interstitial hydrogen close to the interface of SiO2 with the (1-100) face of 4H-SiC, 5.6 Å deep in the amorphous SiO2 measured from interface #2, number of O bonds 1 for charge +1 e and 1 for charge -1 e; DFT-HSE06 (remark: one site in one model; includes a wider rearrangement of the stack; its rebonding leaves an atom further out short of a bond; involves a charge that breaks a bond of the interface's own; the H stays a proton, with its electrons on the stack's own atoms; not converged with the cell's size; its depth differs with its charge; this method missed its lab check); defect effective U parameter centered on charge state 0: -3.12 eV
Fe on Si's site near the interface of pseudomorphic Si0.75Ge0.25 on Si(001), distance from interface 1 into Si0.75Ge0.25 = 2.1 Å, 4 bonds to Si; TASK (remark: one site in one model); defect effective U parameter centered on charge state -1: 0.91 eV
In-on-Si substitutional defect near the amorphous SiO2/amorphous InGaZnO4 heterointerface, site in the amorphous SiO2 film, 2.1 Å off interface 1, CN = 4 (O); DFT-HSE06 (remark: one site in one model; includes a wider rearrangement of the stack; involves a charge at which the stack's own anions bond to each other; not converged with the cell's size; its depth differs with its charge; this method missed its lab check); defect effective U parameter centered on charge state 0: -0.11 eV
N on O's site near the interface of amorphous HfO2 on amorphous InGa3Zn2O8, 0.6 Å into the amorphous InGa3Zn2O8 from interface 1, at a site bonded to 1 Ga + 1 Hf + 1 Zn; DFT-r2SCAN (remark: one site in one model; includes a wider rearrangement of the stack; not converged with the cell's size; an unsure charge correction; the same calculation in HSE06 missed its lab check); defect effective U parameter centered on charge state +4: 0.27 eV